First-principles data

Crystal & Symmetry & System & Theory & E_form [eV] \\
\hline
VPtGa & Cmcm, no. 63 & neutral Pt-site vacancy (v_Pt), 24-atom cell, from the pure elements & PBEsol & 1.92 \\